Calculated properties

At the HSE06 ΔSCF on r2SCAN geometries level, the Mg–As complex (Mg$_{\mathrm{C}}$–As$_{\mathrm{C}}$) in C (space group Fd-3m) (charge -1, atom: Mg with 9 C at 1.82 to 2.25 Å and 1 As at 2.16 Å, part of the defect) (remark: such values missed their lab check, which had only other elements; one k-point can split like atoms by about 0.3 eV; the frozen core may make Mg's shifts 10 to 20% too large) shows a Mg 2p XPS chemical shift vs. Mg on the C site (q = -2) of 2.67 eV. At the r2SCAN ΔSCF level, the vacancy–Mg complex (V$_{\mathrm{O}}$–Mg$_{\mathrm{Ti}}$) in rutile (TiO$_{2}$) (charge 0, atom: Mg with 5 O at 1.94 to 2.03 Å, part of the defect) (remark: such values missed their lab check, which had only other elements; the frozen core may make Mg's shifts 10 to 20% too large) shows a Mg 2p XPS chemical shift vs. Mg on the Ti site (q = -2) of 0.33 eV, an initial-state contribution to the Mg 2p core-level shift relative to substitutional Mg on the Ti site in charge state -2 of 0.32 eV and a final-state component of the Mg 2p CLS (vs. Mg_Ti with q = -2) of 0.01 eV.